Calculated properties

We ran binary-encounter-Bethe (BEB) theory on G0W0 levels//ωB97X-D3(BJ) on gaseous InMe2(NH2) (name: amidodimethylindium) (remark: not checked against measurements) and found that its total cross section for ionization by electron impact at 70 eV is 14.2 Å², its total cross section for ionization by electron impact at 100 eV is 13.8 Å², its total cross section for ionization by electron impact at 200 eV is 11.1 Å², its total cross section for ionization by electron impact at 500 eV is 6.68 Å² and its total cross section for ionization by electron impact at 1000 eV is 4.10 Å².
When gaseous Cr(OH)2 (name: dihydroxochromium) is calculated with binary-encounter-Bethe (BEB) theory on G0W0 levels//ωB97X-D3(BJ) (remark: not checked against measurements), the total cross section for ionization by electron impact at 70 eV is 8.24 Å², the total cross section for ionization by electron impact at 100 eV is 8.41 Å², the total cross section for ionization by electron impact at 200 eV is 7.30 Å², the total cross section for ionization by electron impact at 500 eV is 4.65 Å² and the total cross section for ionization by electron impact at 1000 eV is 2.92 Å².
When gaseous PH2(OtBu) (name: (tert-butoxy)phosphine) is calculated with binary-encounter-Bethe (BEB) theory on G0W0 levels//ωB97X-D3(BJ) (remark: not checked against measurements), the total cross section for ionization by electron impact at 70 eV is 17.4 Å², the total cross section for ionization by electron impact at 100 eV is 16.9 Å², the total cross section for ionization by electron impact at 200 eV is 13.4 Å², the total cross section for ionization by electron impact at 500 eV is 7.79 Å² and the total cross section for ionization by electron impact at 1000 eV is 4.71 Å².
When gaseous SnEt3Cl (name: chlorotriethyltin) is calculated with binary-encounter-Bethe (BEB) theory on G0W0 levels//ωB97X-D3(BJ) (remark: not checked against measurements), the total cross section for ionization by electron impact at 70 eV is 26.2 Å², the total cross section for ionization by electron impact at 100 eV is 25.0 Å², the total cross section for ionization by electron impact at 200 eV is 19.2 Å², the total cross section for ionization by electron impact at 500 eV is 11.0 Å² and the total cross section for ionization by electron impact at 1000 eV is 6.58 Å².
When gaseous GeClI3 (name: chlorotriiodogermane) is calculated with binary-encounter-Bethe (BEB) theory on G0W0 levels//ωB97X-D3(BJ) (remark: not checked against measurements), the total cross section for ionization by electron impact at 70 eV is 22.5 Å², the total cross section for ionization by electron impact at 100 eV is 20.6 Å², the total cross section for ionization by electron impact at 200 eV is 14.9 Å², the total cross section for ionization by electron impact at 500 eV is 8.16 Å² and the total cross section for ionization by electron impact at 1000 eV is 4.80 Å².
We ran binary-encounter-Bethe (BEB) theory on G0W0 levels//ωB97X-D3(BJ) on gaseous WHF2 (name: difluorohydridotungsten) (remark: not checked against measurements; a ground state's spin is unsure) and found that its total cross section for ionization by electron impact at 70 eV is 7.97 Å², its total cross section for ionization by electron impact at 100 eV is 8.06 Å², its total cross section for ionization by electron impact at 200 eV is 6.86 Å², its total cross section for ionization by electron impact at 500 eV is 4.30 Å² and its total cross section for ionization by electron impact at 1000 eV is 2.68 Å².
When gaseous Si(allyl)Me3 (name: (allyl)trimethylsilane) is calculated with binary-encounter-Bethe (BEB) theory on G0W0 levels//ωB97X-D3(BJ) (remark: not checked against measurements), the total cross section for ionization by electron impact at 70 eV is 21.4 Å², the total cross section for ionization by electron impact at 100 eV is 20.5 Å², the total cross section for ionization by electron impact at 200 eV is 15.9 Å², the total cross section for ionization by electron impact at 500 eV is 9.13 Å² and the total cross section for ionization by electron impact at 1000 eV is 5.48 Å².
When gaseous BI (name: boron monoiodide) is calculated with binary-encounter-Bethe (BEB) theory on G0W0 levels//ωB97X-D3(BJ) (remark: not checked against measurements), the total cross section for ionization by electron impact at 70 eV is 7.36 Å², the total cross section for ionization by electron impact at 100 eV is 6.73 Å², the total cross section for ionization by electron impact at 200 eV is 4.88 Å², the total cross section for ionization by electron impact at 500 eV is 2.68 Å² and the total cross section for ionization by electron impact at 1000 eV is 1.58 Å².
When gaseous Hf(GeH3)Cl3 (name: trichloro(germyl)hafnium) is calculated with binary-encounter-Bethe (BEB) theory on G0W0 levels//ωB97X-D3(BJ) (remark: not checked against measurements), the total cross section for ionization by electron impact at 70 eV is 19.0 Å², the total cross section for ionization by electron impact at 100 eV is 17.9 Å², the total cross section for ionization by electron impact at 200 eV is 13.6 Å², the total cross section for ionization by electron impact at 500 eV is 7.73 Å² and the total cross section for ionization by electron impact at 1000 eV is 4.62 Å².
We ran binary-encounter-Bethe (BEB) theory on G0W0 levels//ωB97X-D3(BJ) on gaseous Zr(OMe)4(OMe2) (name: (dimethyl ether)tetramethoxozirconium) (remark: not checked against measurements) and found that its total cross section for ionization by electron impact at 70 eV is 33.0 Å², its total cross section for ionization by electron impact at 100 eV is 32.8 Å², its total cross section for ionization by electron impact at 200 eV is 26.7 Å², its total cross section for ionization by electron impact at 500 eV is 16.1 Å² and its total cross section for ionization by electron impact at 1000 eV is 9.81 Å².
When gaseous FeH(CO)4 (name: tetracarbonylhydridoiron) is calculated with binary-encounter-Bethe (BEB) theory on G0W0 levels//ωB97X-D3(BJ) (remark: not checked against measurements), the total cross section for ionization by electron impact at 70 eV is 15.5 Å², the total cross section for ionization by electron impact at 100 eV is 16.1 Å², the total cross section for ionization by electron impact at 200 eV is 14.1 Å², the total cross section for ionization by electron impact at 500 eV is 9.10 Å² and the total cross section for ionization by electron impact at 1000 eV is 5.74 Å².
We ran binary-encounter-Bethe (BEB) theory on G0W0 levels//ωB97X-D3(BJ) on gaseous BHF (name: fluorohydridoboron) (remark: not checked against measurements) and found that its total cross section for ionization by electron impact at 70 eV is 3.32 Å², its total cross section for ionization by electron impact at 100 eV is 3.36 Å², its total cross section for ionization by electron impact at 200 eV is 2.85 Å², its total cross section for ionization by electron impact at 500 eV is 1.78 Å² and its total cross section for ionization by electron impact at 1000 eV is 1.11 Å².
When gaseous GeMe3(dmp) (name: (3-dimethylaminopropyl)trimethylgermane) is calculated with binary-encounter-Bethe (BEB) theory on G0W0 levels//ωB97X-D3(BJ) (remark: not checked against measurements), the total cross section for ionization by electron impact at 70 eV is 31.1 Å², the total cross section for ionization by electron impact at 100 eV is 29.9 Å², the total cross section for ionization by electron impact at 200 eV is 23.3 Å², the total cross section for ionization by electron impact at 500 eV is 13.4 Å² and the total cross section for ionization by electron impact at 1000 eV is 8.08 Å².
When gaseous VO(OEt)3 (name: triethoxooxovanadium) is calculated with binary-encounter-Bethe (BEB) theory on Hartree-Fock orbitals with an ωB97M-V threshold (remark: not checked against measurements), the total cross section for ionization by electron impact at 70 eV is 23.3 Å², the total cross section for ionization by electron impact at 100 eV is 23.5 Å², the total cross section for ionization by electron impact at 200 eV is 19.7 Å², the total cross section for ionization by electron impact at 500 eV is 12.0 Å² and the total cross section for ionization by electron impact at 1000 eV is 7.42 Å².
We ran binary-encounter-Bethe (BEB) theory on G0W0 levels//ωB97X-D3(BJ) on gaseous SbMe2(NHtBu) (name: (tert-butylamido)dimethylantimony) (remark: not checked against measurements) and found that its total cross section for ionization by electron impact at 70 eV is 26.0 Å², its total cross section for ionization by electron impact at 100 eV is 24.9 Å², its total cross section for ionization by electron impact at 200 eV is 19.3 Å², its total cross section for ionization by electron impact at 500 eV is 11.1 Å² and its total cross section for ionization by electron impact at 1000 eV is 6.65 Å².
When gaseous InS (name: indium monosulfide) is calculated with binary-encounter-Bethe (BEB) theory on G0W0 levels//ωB97X-D3(BJ) (remark: not checked against measurements), the total cross section for ionization by electron impact at 70 eV is 9.17 Å², the total cross section for ionization by electron impact at 100 eV is 8.57 Å², the total cross section for ionization by electron impact at 200 eV is 6.59 Å², the total cross section for ionization by electron impact at 500 eV is 3.88 Å² and the total cross section for ionization by electron impact at 1000 eV is 2.37 Å².